compound; space group; system; functional; remark; result; experiment
manganese(II) selenide; P63/mmc; spins up-down-up-down; mBEEF; doubtful: it relaxed to a cell whose proportions differ from the given one's by over 8%; computed electronic band gap 1.34 eV; MnSe (NaCl type, Fm-3m): band gap 2.5 eV
zinc scandium aluminum oxide (Zn2Sc3AlO8); R-3m; -; rigid-ion Morse (force field); -; volume 11.3 Å³ per atom; -
Mg2SiGeP2As2; P1; P1 order with 50% unlike pairs; PBEsol; -; computed electronic band gap 1.07 eV; -
Co2Cu3 intermetallic; R-3m; -; PET-OMat-S (machine-learned potential); -; "shear modulus (VRH average) 64.72 GPa; aggregate Young's modulus Y (VRH) 171.2 GPa; C11 280.1 GPa; C12 118.7 GPa; C13 92.76 GPa; C33 283.3 GPa"; -
NbPd6Cu intermetallic; Cmmm; Cmmm order; r²SCAN; -; "theoretical density 11.18 g/cm3; avg. NN distance r_NN 2.718 Å; a-axis lattice constant 5.520 Å; lattice parameter b 16.52 Å; lattice constant c 7.770 Å"; -
Ti12CO3N2; Cmm2; at 5 GPa; MACE-MPA-0 (machine-learned potential); -; volume 12.1 Å³ per atom; -
VNiSi; Pnma; +2.4% uniaxial strain along [001]; PBEsol; -; volume 12.0 Å³ per atom; -
SiTe2; P63/mmc; -; TPSS; -; computed electronic band gap 0.00 eV; -
ScP; P-6m2; -1.5% uniaxial strain along [11-20]; HSE06; -; computed electronic band gap 0.00 eV; unstrained ScP (Fm-3m): band gap 1.1 eV (p to d gap)
Sb4As2TeS3; Cm; +0.8% uniaxial strain along [010]; r²SCAN+D3(BJ); -; "strain energy E_s 0.345 meV atom⁻¹; σ_uniaxial (tensile > 0) 0.534 GPa"; -
lithium magnesium iodide (Li2MgI4); Cmmm; -; evGW0@PBEsol; -; computed electronic band gap 5.15 eV; -
lithium cobalt carbide (Li3CoC4); Immm; -; SevenNet-0 (machine-learned potential); -; enthalpy of formation 0.06 eV per atom; -